Q: What does DFT (PBE) give for Pb2AlNbO6 in P4/mmm (+1% biaxial strain in the (001) plane) (remark: doubtful)?
A: The one-third of the trace of the high-frequency dielectric tensor is 7.055.

Q: What does DFT (PBEsol) give for diindium trioxide (In₂O₃) in C2/c (remark: doubtful)?
A: The one-third of the trace of the high-frequency dielectric tensor is 3.998 and the orientationally averaged refractive index in the long-wavelength limit is 2.000.
In the lab, In2O3 (Ia-3) shows an electronic permittivity of 4.5 and a refractive index of 2.043 (single crystal, at 800 nm).

Q: What does DFT (PBEsol) give for rock-salt magnesium selenide ((111) plane strained biaxially by -1.2%)?
A: The one-third of the trace of the high-frequency dielectric tensor is 6.622, the orientationally averaged refractive index in the long-wavelength limit is 2.573 and the optical birefringence (extraordinary minus ordinary) is 0.005.
As measured, unstrained MgSe (rock salt, Fm-3m) has a refractive index of 2.44 (at 589 nm). As measured, unstrained MgSe (rock-salt, Fm-3m) has an electronic permittivity of 5.95.

Task: estimate the DFT (PBEsol) result for layered hexagonal aluminium nitride (uniaxial strain ∥ [0001]: +2.4%, transverse dimensions constant).
Answer: one-third of the trace of the high-frequency dielectric tensor 4.740, orientationally averaged refractive index in the long-wavelength limit 2.177 and optical birefringence (extraordinary minus ordinary) 0.143
Experimentally, unstrained AlN (P63mc) has an electronic permittivity of 4.6 and a refractive index of 2.15 (at 413.3 nm).